Crystal; Space group; System; Theory; Remark; Surface energy σ [J m-2]
CoLiRb₂Cl₆(112̄0); P3̄m1, trigonal; 6.8 Å thick film; PET-OMat-S (machine-learned potential); -; 0.1
MoFe₂(101̄0); P6₃/mmc, hexagonal; 4.0 Å thick film; r2SCAN; doubtful; 2.6